First-principles data

## a-In2O3, O atom (of a hydroxyl; neighbours In at 2.14 Å (which has 5 O), In at 2.25 Å (6 O); H at 0.989 Å; 0.99 Å from the defect) at interstitial H (charge +1; as a hydroxyl; nearest metals In at 2.7 Å, In at 2.7 Å, In at 2.8 Å, In at 3.1 Å and In at 3.3 Å), broadened by 1 eV, energy scale aligned to the experimental peak of ZnO
LAK with a full core hole on r²SCAN geometries results
remark: such values missed their lab check; a learned potential made the glass; includes a lasting rearrangement of the glass
onset of the O K-edge absorption (where the cross-section reaches 0.25 Mb): 532.70 eV
centroid of the O K-edge absorption (over 528 to 548 eV): 538.93 eV
peak energy of the O K-edge absorption (1st of 2 peaks): 534.9 eV
peak energy of the O K-edge absorption (2nd of 2 peaks): 537.6 eV

## amorphous In-Zn-O with In:Zn = 1:3, O atom (neighbours Zn at 1.94 Å (which has 4 O), Zn at 1.96 Å (4 O), Zn at 1.99 Å (5 O), Zn at 2.32 Å (5 O)), non-defective cell, melt-quench realization 4, spectrum broadened by 1 eV, photon energies calibrated using the experimental ZnO peak
r²SCAN with a full core hole results
remark: such values missed their lab check; a learned potential made the glass
onset of the O K-edge absorption (where the cross-section reaches 0.25 Mb): 531.71 eV
centroid of the O K-edge absorption (over 528 to 548 eV): 538.53 eV
peak energy of the O K-edge absorption (1st of 3 peaks): 534.2 eV
peak energy of the O K-edge absorption (2nd of 3 peaks): 540.7 eV
peak energy of the O K-edge absorption (3rd of 3 peaks): 543.0 eV

## a-InGaZnO4 (cooling rate 3 K/ps), O atom (neighbours Ga at 1.88 Å (which has 4 O), Ga at 2.00 Å (3 O), Zn at 2.08 Å (4 O), Zn at 2.30 Å (4 O); 2.47 Å from the defect) at an O vacancy (charge 0; the missing O was bonded to 2 Ga and 2 Zn; nearest metals Ga at 1.5 Å, Zn at 1.8 Å, Zn at 1.9 Å, Ga at 2.4 Å and Zn at 3.5 Å), broadened by 1 eV, energy scale aligned to the experimental peak of ZnO
LAK with a full core hole on r²SCAN geometries results
remark: such values missed their lab check; a learned potential made the glass
onset of the O K-edge absorption (where the cross-section reaches 0.25 Mb): 532.41 eV
centroid of the O K-edge absorption (over 528 to 548 eV): 538.23 eV
peak energy of the O K-edge absorption (the only peak): 535.8 eV

## amorphous In-Ga-Zn oxide (In:Ga:Zn = 4:1:1), O atom (neighbours Ga at 1.84 Å (which has 5 O), In at 2.06 Å (6 O), In at 2.17 Å (6 O)), defect-free, quenched sample 2, 1 eV broadening, energy scale calibrated to ZnO's measured peak
LAK with a full core hole on r²SCAN geometries results
remark: such values missed their lab check; a learned potential made the glass
onset of the O K-edge absorption (where the cross-section reaches 0.25 Mb): 532.02 eV
centroid of the O K-edge absorption (over 528 to 548 eV): 538.47 eV
peak energy of the O K-edge absorption (1st of 3 peaks): 534.6 eV
peak energy of the O K-edge absorption (2nd of 3 peaks): 536.9 eV
peak energy of the O K-edge absorption (3rd of 3 peaks): 547.1 eV

## a-In–Ga–Zn–O with cation ratio In:Ga:Zn = 2:2:1, O atom (neighbours Zn at 1.91 Å (which has 4 O), In at 2.14 Å (6 O), In at 2.18 Å (5 O), In at 2.25 Å (6 O)), non-defective cell, melt-quench realization 1, spectrum broadened by 1 eV, photon energies calibrated using the experimental ZnO peak
LAK with a full core hole on r²SCAN geometries results
remark: such values missed their lab check; a learned potential made the glass
onset of the O K-edge absorption (where the cross-section reaches 0.25 Mb): 531.66 eV
centroid of the O K-edge absorption (over 528 to 548 eV): 538.66 eV
peak energy of the O K-edge absorption (1st of 3 peaks): 533.7 eV
peak energy of the O K-edge absorption (2nd of 3 peaks): 538.5 eV
peak energy of the O K-edge absorption (3rd of 3 peaks): 544.9 eV

## a-In–Ga–Zn–O with cation ratio In:Ga:Zn = 3:1:1, O atom (neighbours Ga at 1.87 Å (which has 5 O), In at 2.13 Å (5 O), In at 2.16 Å (6 O), In at 2.51 Å (6 O)), non-defective cell, melt-quench realization 2, spectrum broadened by 1 eV, photon energies calibrated using the experimental ZnO peak
r²SCAN with half a core hole results
remark: such values missed their lab check; a learned potential made the glass
onset of the O K-edge absorption (where the cross-section reaches 0.25 Mb): 532.04 eV
centroid of the O K-edge absorption (over 528 to 548 eV): 538.53 eV
peak energy of the O K-edge absorption (1st of 4 peaks): 533.9 eV
peak energy of the O K-edge absorption (2nd of 4 peaks): 536.0 eV
peak energy of the O K-edge absorption (3rd of 4 peaks): 538.1 eV
peak energy of the O K-edge absorption (4th of 4 peaks): 545.8 eV

## a-In–Ga–Zn–O with cation ratio In:Ga:Zn = 1:1:4, O atom (neighbours Zn at 1.91 Å (which has 4 O), Zn at 1.99 Å (4 O), Zn at 2.06 Å (4 O), In at 2.17 Å (6 O)), non-defective cell, melt-quench realization 2, spectrum broadened by 1 eV, photon energies calibrated using the experimental ZnO peak
LAK with a full core hole on r²SCAN geometries results
remark: such values missed their lab check; a learned potential made the glass
onset of the O K-edge absorption (where the cross-section reaches 0.25 Mb): 532.27 eV
centroid of the O K-edge absorption (over 528 to 548 eV): 538.45 eV
peak energy of the O K-edge absorption (1st of 2 peaks): 534.4 eV
peak energy of the O K-edge absorption (2nd of 2 peaks): 543.0 eV

## a-In–Ga–Zn–O with cation ratio In:Ga:Zn = 2:1:2, O atom (neighbours In at 2.07 Å (which has 5 O), In at 2.13 Å (5 O), In at 2.15 Å (5 O), Zn at 2.20 Å (4 O)), non-defective cell, melt-quench realization 3, spectrum broadened by 1 eV, photon energies calibrated using the experimental ZnO peak
LAK with a full core hole on r²SCAN geometries results
remark: such values missed their lab check; a learned potential made the glass
onset of the O K-edge absorption (where the cross-section reaches 0.25 Mb): 531.56 eV
centroid of the O K-edge absorption (over 528 to 548 eV): 538.39 eV
peak energy of the O K-edge absorption (1st of 3 peaks): 533.2 eV
peak energy of the O K-edge absorption (2nd of 3 peaks): 538.6 eV
peak energy of the O K-edge absorption (3rd of 3 peaks): 541.7 eV

## amorphous In-Ga-Zn oxide (In:Ga:Zn = 4:2:3), O atom (neighbours Ga at 1.84 Å (which has 4 O), Zn at 1.99 Å (4 O), In at 2.22 Å (6 O), In at 2.61 Å (5 O)), defect-free, quenched sample 2, 1 eV broadening, energy scale calibrated to ZnO's measured peak
LAK with a full core hole on r²SCAN geometries results
remark: such values missed their lab check; a learned potential made the glass
onset of the O K-edge absorption (where the cross-section reaches 0.25 Mb): 532.16 eV
centroid of the O K-edge absorption (over 528 to 548 eV): 538.08 eV
peak energy of the O K-edge absorption (1st of 2 peaks): 534.3 eV
peak energy of the O K-edge absorption (2nd of 2 peaks): 536.1 eV

## amorphous In-Ga-Zn oxide (In:Ga:Zn = 5:1:3), O atom (neighbours Zn at 2.01 Å (which has 4 O), In at 2.11 Å (5 O), In at 2.17 Å (7 O), In at 2.30 Å (6 O); 2.51 Å from the defect) at an O vacancy (charge +2; the missing O was bonded to 2 In and 1 Zn; nearest metals Zn at 2.0 Å, In at 2.4 Å, In at 2.5 Å, In at 3.4 Å and In at 3.5 Å), 1 eV broadening, energy scale calibrated to ZnO's measured peak
LAK with a full core hole on r²SCAN geometries results
remark: such values missed their lab check; a learned potential made the glass
onset of the O K-edge absorption (where the cross-section reaches 0.25 Mb): 531.49 eV
centroid of the O K-edge absorption (over 528 to 548 eV): 538.11 eV
peak energy of the O K-edge absorption (1st of 3 peaks): 534.0 eV
peak energy of the O K-edge absorption (2nd of 3 peaks): 539.4 eV
peak energy of the O K-edge absorption (3rd of 3 peaks): 545.2 eV

## a-In–Ga–Zn–O with cation ratio In:Ga:Zn = 2:1:1, O atom (of a hydroxyl; neighbours In at 2.17 Å (which has 5 O), In at 2.29 Å (6 O), In at 2.37 Å (6 O); H at 0.986 Å; 0.99 Å from the defect) at interstitial H (charge +1; as a hydroxyl; nearest metals In at 2.5 Å, Ga at 2.7 Å, In at 2.7 Å, In at 2.8 Å and In at 3.1 Å), broadened by 1 eV, energy scale aligned to the experimental peak of ZnO
r²SCAN with a full core hole results
remark: such values missed their lab check; a learned potential made the glass
onset of the O K-edge absorption (where the cross-section reaches 0.25 Mb): 533.20 eV
centroid of the O K-edge absorption (over 528 to 548 eV): 539.19 eV
peak energy of the O K-edge absorption (1st of 2 peaks): 536.8 eV
peak energy of the O K-edge absorption (2nd of 2 peaks): 546.3 eV

## amorphous In-Ga-O with In:Ga = 1:1, O atom (neighbours Ga at 1.86 Å (which has 4 O), In at 2.23 Å (6 O), In at 2.31 Å (5 O), In at 2.31 Å (6 O)), non-defective cell, melt-quench realization 3, spectrum broadened by 1 eV, photon energies calibrated using the experimental ZnO peak
r²SCAN with half a core hole results
remark: such values missed their lab check; a learned potential made the glass
onset of the O K-edge absorption (where the cross-section reaches 0.25 Mb): 531.68 eV
centroid of the O K-edge absorption (over 528 to 548 eV): 538.34 eV
peak energy of the O K-edge absorption (1st of 2 peaks): 533.7 eV
peak energy of the O K-edge absorption (2nd of 2 peaks): 536.7 eV

## a-In–Ga–Zn–O with cation ratio In:Ga:Zn = 5:1:6, O atom (neighbours Zn at 1.95 Å (which has 4 O), Zn at 1.96 Å (4 O), Zn at 1.98 Å (4 O), In at 2.30 Å (5 O)), non-defective cell, melt-quench realization 4, spectrum broadened by 1 eV, photon energies calibrated using the experimental ZnO peak
r²SCAN with half a core hole results
remark: such values missed their lab check; a learned potential made the glass
onset of the O K-edge absorption (where the cross-section reaches 0.25 Mb): 531.96 eV
centroid of the O K-edge absorption (over 528 to 548 eV): 538.53 eV
peak energy of the O K-edge absorption (1st of 2 peaks): 535.9 eV
peak energy of the O K-edge absorption (2nd of 2 peaks): 544.7 eV

## amorphous In-Ga-Zn oxide (In:Ga:Zn = 1:3:2), O atom (neighbours Ga at 1.87 Å (which has 4 O), Zn at 2.00 Å (5 O), In at 2.12 Å (5 O)), defect-free, quenched sample 1, 1 eV broadening, energy scale calibrated to ZnO's measured peak
r²SCAN with a full core hole results
remark: such values missed their lab check; a learned potential made the glass
onset of the O K-edge absorption (where the cross-section reaches 0.25 Mb): 531.59 eV
centroid of the O K-edge absorption (over 528 to 548 eV): 538.74 eV
peak energy of the O K-edge absorption (1st of 3 peaks): 533.3 eV
peak energy of the O K-edge absorption (2nd of 3 peaks): 538.0 eV
peak energy of the O K-edge absorption (3rd of 3 peaks): 540.3 eV

## a-In–Ga–Zn–O with cation ratio In:Ga:Zn = 1:1:2, O atom (neighbours Ga at 1.82 Å (which has 4 O), Zn at 1.94 Å (4 O), In at 2.19 Å (5 O)), lower-energy rearrangement of defect-free quenched sample 3, with a broadening of 1 eV, photon energies calibrated to the peak measured for ZnO
LAK with a full core hole on r²SCAN geometries results
remark: such values missed their lab check; a learned potential made the glass
onset of the O K-edge absorption (where the cross-section reaches 0.25 Mb): 532.12 eV
centroid of the O K-edge absorption (over 528 to 548 eV): 538.16 eV
peak energy of the O K-edge absorption (the only peak): 534.3 eV

## a-In–Ga–Zn–O with cation ratio In:Ga:Zn = 1:3:6, O atom (neighbours Ga at 1.84 Å (which has 4 O), Zn at 2.04 Å (4 O), Zn at 2.06 Å (4 O), In at 2.20 Å (6 O); 3.68 Å from the defect) at an O vacancy (charge +2; the missing O was bonded to 2 In, 1 Ga and 1 Zn; nearest metals In at 2.0 Å, Zn at 2.2 Å, Ga at 2.3 Å, In at 2.7 Å and Zn at 3.3 Å), broadened by 1 eV, energy scale aligned to the experimental peak of ZnO
r²SCAN with a full core hole results
remark: such values missed their lab check; a learned potential made the glass; includes a lasting rearrangement of the glass
onset of the O K-edge absorption (where the cross-section reaches 0.25 Mb): 532.48 eV
centroid of the O K-edge absorption (over 528 to 548 eV): 538.61 eV
peak energy of the O K-edge absorption (1st of 3 peaks): 534.5 eV
peak energy of the O K-edge absorption (2nd of 3 peaks): 537.4 eV
peak energy of the O K-edge absorption (3rd of 3 peaks): 542.5 eV

## amorphous In-Zn-O with In:Zn = 1:1, O atom (neighbours Zn at 1.92 Å (which has 4 O), Zn at 2.02 Å (4 O), In at 2.13 Å (6 O), Zn at 2.45 Å (5 O); 2.28 Å from the defect) at an O vacancy (charge 0; the missing O was bonded to 1 In and 3 Zn; nearest metals In at 1.5 Å, Zn at 1.7 Å, Zn at 2.4 Å, Zn at 2.4 Å and In at 3.4 Å), broadened by 1 eV, energy scale aligned to the experimental peak of ZnO
r²SCAN with a full core hole results
remark: such values missed their lab check; a learned potential made the glass
onset of the O K-edge absorption (where the cross-section reaches 0.25 Mb): 531.46 eV
centroid of the O K-edge absorption (over 528 to 548 eV): 538.31 eV
peak energy of the O K-edge absorption (1st of 3 peaks): 533.5 eV
peak energy of the O K-edge absorption (2nd of 3 peaks): 537.4 eV
peak energy of the O K-edge absorption (3rd of 3 peaks): 545.7 eV

## amorphous In-Ga-Zn oxide (In:Ga:Zn = 10:1:1), O atom (neighbours In at 2.13 Å (which has 5 O), In at 2.15 Å (6 O), In at 2.19 Å (5 O), Zn at 2.24 Å (4 O)), defect-free, quenched sample 2, 1 eV broadening, energy scale calibrated to ZnO's measured peak
r²SCAN with half a core hole results
remark: such values missed their lab check; a learned potential made the glass
onset of the O K-edge absorption (where the cross-section reaches 0.25 Mb): 531.43 eV
centroid of the O K-edge absorption (over 528 to 548 eV): 538.32 eV
peak energy of the O K-edge absorption (1st of 3 peaks): 533.9 eV
peak energy of the O K-edge absorption (2nd of 3 peaks): 538.3 eV
peak energy of the O K-edge absorption (3rd of 3 peaks): 547.2 eV

## a-Ga2O3, O atom (neighbours Ga at 1.87 Å (which has 4 O), Ga at 1.89 Å (5 O), Ga at 2.07 Å (6 O), Ga at 2.32 Å (5 O)), non-defective cell, melt-quench realization 4, spectrum broadened by 1 eV, photon energies calibrated using the experimental ZnO peak
r²SCAN with half a core hole results
remark: such values missed their lab check; a learned potential made the glass
onset of the O K-edge absorption (where the cross-section reaches 0.25 Mb): 532.83 eV
centroid of the O K-edge absorption (over 528 to 548 eV): 539.33 eV
peak energy of the O K-edge absorption (1st of 3 peaks): 534.7 eV
peak energy of the O K-edge absorption (2nd of 3 peaks): 537.8 eV
peak energy of the O K-edge absorption (3rd of 3 peaks): 540.6 eV

## amorphous In-Ga-O with In:Ga = 3:1, O atom (neighbours Ga at 1.86 Å (which has 4 O), In at 2.09 Å (6 O), In at 2.15 Å (6 O); 3.41 Å from the defect) at an O vacancy (charge +2; the missing O was bonded to 3 In and 1 Ga; nearest metals In at 2.4 Å, In at 2.4 Å, In at 2.7 Å, Ga at 3.0 Å and Ga at 3.5 Å), broadened by 1 eV, energy scale aligned to the experimental peak of ZnO
r²SCAN with half a core hole results
remark: such values missed their lab check; a learned potential made the glass; includes a lasting rearrangement of the glass
onset of the O K-edge absorption (where the cross-section reaches 0.25 Mb): 531.74 eV
centroid of the O K-edge absorption (over 528 to 548 eV): 538.59 eV
peak energy of the O K-edge absorption (1st of 2 peaks): 534.1 eV
peak energy of the O K-edge absorption (2nd of 2 peaks): 538.3 eV

## a-In–Ga–Zn–O with cation ratio In:Ga:Zn = 3:1:2, O atom (neighbours Zn at 1.96 Å (which has 4 O), In at 2.07 Å (5 O), In at 2.34 Å (6 O)), non-defective cell, melt-quench realization 3, spectrum broadened by 1 eV, photon energies calibrated using the experimental ZnO peak
r²SCAN with a full core hole results
remark: such values missed their lab check; a learned potential made the glass
onset of the O K-edge absorption (where the cross-section reaches 0.25 Mb): 530.73 eV
centroid of the O K-edge absorption (over 528 to 548 eV): 538.08 eV
peak energy of the O K-edge absorption (1st of 3 peaks): 533.0 eV
peak energy of the O K-edge absorption (2nd of 3 peaks): 536.4 eV
peak energy of the O K-edge absorption (3rd of 3 peaks): 543.3 eV